Calculated properties

Si: silicon with 1 P added and 3 Si removed, in charge state −1, structure f94a6b was studied in PBEsol, where its E − E_initial equals -0.15 eV.
SiC: 4H-SiC with 3 C removed, structure 30fa9c was studied in PBEsol, where its E − E_initial equals -0.18 eV.
HfO2: the (−111) surface of monoclinic HfO2 with 3 F and 3 H added, structure 2c4268 was studied in r²SCAN, where its E − E_initial equals -1.83 eV.
Within PBEsol, ZrO2: monoclinic ZrO2 with 1 C, 1 N and 1 H added, and 1 O removed, structure c9f09f is found to have an E − E_initial of 0.25 eV.